Simulation summary

We ran r²SCAN+U, with Gd³⁺ and U = 5 eV on Gd3NCl6 (P-1) (U: 5, valence: 3) and found that its band gap with the 4f electrons by r2SCAN+U is 3.75 eV.

We ran r²SCAN+U, with Gd³⁺ and U = 5 eV on Gd4Si3S12 (P21/c, monoclinic) (U: 5, valence: 3) and found that its band gap with the 4f electrons by r2SCAN+U is 2.45 eV.

When PrBa2SbO6 (R-3, rhombohedral) (U: 5, valence: 3, element: Pr) is calculated with r²SCAN+U, with Pr³⁺ and U = 5 eV, the band gap with the 4f electrons by r2SCAN+U is 4.54 eV.